crystal, symmetry, case, functional, remark, result
Lu₂Sr₃O₆, I4/mmm, conduction electrons, HSE06+SOC, -, Seebeck coefficient α for a doping density of 1e+18/cm³ at 900 K -542 uV/K; Seebeck coefficient α for a doping density of 1e+19/cm³ at 900 K -347 uV/K; Seebeck coefficient α for a doping density of 1e+20/cm³ at 900 K -178 uV/K; Seebeck coefficient α for a doping density of 1e+21/cm³ at 900 K -80 uV/K
CdAg₂GeO₄, I4̄, -, r2SCAN meta-GGA, -, formation energy per atom -1.0 eV/atom
SrSbF₅, P2₁/c, -, r2SCAN meta-GGA, -, shortest Sb–F bond length 1.96 Å; shortest Sr–F bond length 2.40 Å
CaV(PO4)2, C2/m, -, r2SCAN+U, has imaginary modes, most negative vibrational frequency of the lattice -63 cm-1; largest phonon frequency in the Brillouin zone 1208 cm-1; highest Γ-point LO phonon wavenumber 1207 cm-1